Computed values

## NpI2Cl3 in Imm2
r2SCAN+rVV10 results
mean atomic volume: 44.5 Å^3/atom

## NbV6Mo3 in P21/m
DFT-r2SCAN results
mean atomic volume: 14.4 Å^3/atom